Calculated properties

tetragonal (P42/nmc) Hf0.5Zr0.5O2 with Fe on 6.25% of the cation sites and compensating vacancies on 1.56% of the O sites, stress-free, one quasi-random Hf15Zr15Fe2O63 cell | r²SCAN+rVV10 (remark: the cell is held, and may deform if free) | ω_eff of the polar phonons 202 cm^-1
12.5 cat.% Y-doped tetragonal (P42/nmc) ZrO2 with charge-compensating vacancies on 3.12% of the oxygen sites and the dopants filling consecutive cation planes perpendicular to the c axis of the polar phase, σ = 0, Zr28Y4O62 supercell | r²SCAN+rVV10 (remark: the tetragonal cell is distorted, and is tetragonal only on average; the cell is held, and may deform if free; the atoms moved further after the cell was relaxed, which leaves some stress) | ω_eff of the polar phonons 252 cm^-1